When Sb substituting for Hf in a-Al2HfO5 is calculated with HSE (remark: this method missed its lab check; a learned potential made the glass), the standard deviation over sites of the vertical level above valence band (charge +1 to 0) is 0.26 eV, the standard deviation over sites of the vertical level above valence band (charge 0 to +1) is 0.50 eV, the standard deviation over sites of the vertical level above valence band (charge 0 to -1) is 0.38 eV and the standard deviation over sites of the vertical level above valence band (charge -1 to 0) is 0.42 eV.
When In substituting for Al in a-Al2O3 is calculated with HSE (remark: this method missed its lab check; a learned potential made the glass; often inside a band), the standard deviation over sites of the vertical level above valence band (charge -1 to -2) is 0.40 eV.